DFT results

tetragonal potassium chromium trifluoride
functional: r2SCAN+U
magnetic moment per atom: 0.0 μ_B/atom

Rb2OsCl4F2 in I4/mmm
functional: r2SCAN+rVV10
magnetic moment per atom: 0.0 μ_B/atom

Cr2FeB2 in Cmmm
functional: r²SCAN
magnetic moment per atom: 0.0 μ_B/atom

Li3MnN2 in Cmcm
functional: r²SCAN
magnetic moment per atom: 0.0 μ_B/atom